First-principles data

At the r2SCAN+D3(BJ) level, SrYAuSe₃(010) surface (#11) (4.1 Å slab) shows an E_vac − E_CBM of 3.56 eV.
According to r²SCAN, Ag substituting for Pd in SrPdSb (P63/mmc) (1 in 12) has a substitution energy E_sub of 0.53 eV.
According to MS2, YScN₂(001) surface (#141) (13.9 Å slab) has an E_vac − E_CBM of 2.98 eV.
At the GGA-PBEsol level, BaRuZnP(100) surface (#129) (4.0 Å slab) shows a surface energy per unit area of 1.10 J m⁻².
According to HSEsol, ordered Hg₀.₄Zn₀.₆Te(010) surface (#8) (6.6 Å slab) has a calculated direct band gap of 1.980 eV.
According to HSE, ordered Ba₀.₅Ca₀.₅Te₂(100) surface (#125) (3.4 Å slab) has an E_vac − E_CBM of 3.45 eV.
According to r2SCAN+rVV10, Ti substituting for Y (site 1 of 2) in La3YO6 (R-3) (1 in 4) has a cell spin magnetic moment of 1 Bohr magnetons and a largest local magnetic moment (spin contribution) of 0.654 Bohr magnetons.
At the mBEEF level, the (010) surface of TiRh6Al5 (Cmmm) (6.3 Å film) shows a calculated band-gap energy of 0.00 eV.
According to r²SCAN, LaHfRh₂ (#123) has an electronic density of states near the Fermi level (within about 0.2 eV) of 0.755 states/eV per atom and a mean Fermi speed of 3.431 10⁵ m/s.
According to r2SCAN+rVV10, Ni₂AuIn₂(100) surface (#127) (6.9 Å slab) has an electronic density of states near the Fermi level (within about 0.2 eV) of 0.591 states/eV per atom.
According to v2-sregTM, Sr4As2ClBr (P2/m) (remark: doubtful) has an electron band mass of 0.31 m_e.
According to r²SCAN, Au₃Sb₂(010) surface (#55) (16.8 Å slab) has a WF of 4.67 eV.
At the HSE level, an Ag-on-Pd substitution (site 1 of 2) in TiAl3-type VPd₃ (sublattice concentration 1/24) (remark: doubtful: it includes the strain energy of another functional's geometry) shows a substitution energy E_sub of 0.61 eV.
According to r²SCAN, MgYAuCu(110) surface (#216) (9.5 Å slab) has an electronic density of states near the Fermi level (within about 0.2 eV) of 0.719 states/eV per atom.
According to GGA-PBEsol, niobium(001) surface (#66) (4.8 Å slab) has an electronic density of states near the Fermi level (within about 0.2 eV) of 1.416 states/eV per atom.
According to HSE, In₂GaP₂Sb(100) surface (#119) (10.5 Å slab) has an ionization energy of 4.90 eV.
At the HSE level, Ru₄NiAl₅ (#12) shows an enthalpy of formation of -0.89 eV per atom.
At the BLYP level, a neutral missing Cr atom in Nb₂CrMn (#123) (32-atom cell, chemical potentials of the pure elements) (remark: doubtful: it includes the strain energy of another functional's geometry) shows a defect formation energy of 0.82 eV.
According to HSE, dicopper tin trisulfide(110) surface (#36) (11.4 Å slab) has a calculated direct band gap of 1.228 eV.
According to GGA-PBEsol, Sc₄PAsSb₂ (#74) has a volume per atom of 21.7 Å³ per atom.
At the r2SCAN+D3(BJ)-ATM level, a Ga-on-Si substitution in γ-yttrium disilicate (#14) (sublattice concentration 1/8) shows a cell spin magnetic moment of 1 Bohr magnetons and a largest local magnetic moment (spin contribution) of 0.654 Bohr magnetons.
According to HSE, an Ag-on-Cd substitution (site 4 of 4) in Cd₄Zn₂Se₃Te₃ (#156) (sublattice concentration 1/12) has a calculated max. energy gap near E_F of 1.229 eV and a calculated electronic gap between occupied and empty levels of 0.000 eV.
At the SCAN+rVV10 level, AgCd₂AlSe₄ (#121) (remark: doubtful: it includes the strain energy of another functional's geometry) shows an enthalpy of formation of -0.67 eV per atom.
According to GGA-PBEsol, LaFe₂PN (#63) has a θ_D^el of 515.0 K.